Calculated properties

According to r2SCAN, AsSbZn in P3m1, no. 156 (on the lattice of HgSbAs) has a density of states within about 0.2 eV of the Fermi level of 0.337 states/eV per atom.
At the LAK level, IrRu₂Sc in P4/mmm, no. 123 shows a density of states within about 0.2 eV of the Fermi level of 1.089 states/eV per atom and a mean Fermi velocity of 4.132 10⁵ m/s.
At the r2SCAN level, Cu₂Pd₅ in C2/m, no. 12 shows a density of states within about 0.2 eV of the Fermi level of 1.117 states/eV per atom.
According to SOGGA, As₂MoTi in Pmc2₁, no. 26 (-2% uniaxial strain along [001]) has a density of states within about 0.2 eV of the Fermi level of 0.386 states/eV per atom, an energy relative to the unstrained cell of 4.018 meV/atom and a uniaxial stress, positive in tension of -3.972 GPa.